Simulation summary

Formula	Case	Method	Remark	Thermochemical threshold at 0 K [eV]
the gas-phase dissociative ionization e⁻ + GaMe2(iPr-amd) → GaMe2 + iPr-amd⁺ (rearranged) + 2 e⁻	iPr-amd: N,N'-diisopropylacetamidinato	ωB97M-V//ωB97X-D3(BJ)	not checked against measurements	9.79
the gas-phase dissociative ionization e⁻ + TiCl4(py) → TiCl4⁺ + pyridine + 2 e⁻	py: pyridine	PBE0-D3(BJ)//ωB97X-D3(BJ)	not checked against measurements	11.82
gas-phase ion-pair formation e⁻ + BCl2(hfac) → BCl2⁺ + hfac⁻ + e⁻	hfac: hexafluoroacetylacetonato	PBE0-D3(BJ)//ωB97X-D3(BJ)	not checked against measurements	8.85
gas-phase reaction e + TaCl5(PH3) → TaCl4(PH3) + Cl⁺ + 2e	-	CCSD(T)//ωB97X-D3(BJ)	not checked against measurements	16.55